Calculations on monoclinic ZnGeO<sub>2</sub> [Pm, No. 6] with LDA (remark: doubtful) yield a hole mass (harmonic mean over directions) of 3.201 m_e.

With PBE, we obtain for the (0 0 1) surface plane of anatase-type zirconium oxide [I4<sub>1</sub>/amd, No. 141] (13.5 Å thick) an ionization energy of 5.92 eV.